Computed values

r2SCAN meta-GGA predicts that an In atom (bonded to 6 O at 2.14 to 2.44 Å) in amorphous ternary oxide containing indium and gallium in a mole ratio of 2 to 1 (undefected host, quenched structure no. 2) (remark: such values missed their lab check, which had only other elements; a learned potential made the glass; the sign means little, as η is near 1) has a C_Q(¹¹⁵In) of 202 MHz and an electric field gradient asymmetry parameter of 0.96.
rev-vdW-DF2//r²SCAN+rVV10 predicts that the reaction O-[C6H15Si]* + Ru(EtCp)2 → O-Ru(EtCp)* + [C6H15Si]EtCp (Ru(EtCp)2 = bis(ethylcyclopentadienyl)ruthenium) at a full inhibitor layer of butyl(dimethylamino)dimethylsilane (bound by SiMe2(nBu)(NMe2) + H* → SiC6H15* + C2H7N; 0.7 per nm²) on methylated amorphous SiO2 (a model of SiOCH), with 2.8 Si-CH3 and 1.4 OH per nm² (1.45 nm² cell) (remark: not checked against measurements; a higher saddle may lie on the way; from a constrained structure, not a true saddle; one patch of a glass that a learned potential made; the slab may have a lower form) has a TS energy relative to separated reactants of 3.02 eV and an activation energy from the adsorbed state of 3.65 eV.
ωB97M-V//ωB97X-D3(BJ) gives the unimolecular decomposition InBr₂I⁻ → Br⁻ + InBrI in vacuum (remark: not checked against measurements) an E_diss at 0 K of 2.29 eV.
r²SCAN + transition-state theory with r²SCAN vibrations predicts that Ir-Al divacancy in IrAl (Pm-3m) (remark: this method missed its lab check on diffusion in compounds; a lower path may exist) has a log10(D_defect / cm² s⁻¹) at 300 °C of -27.4.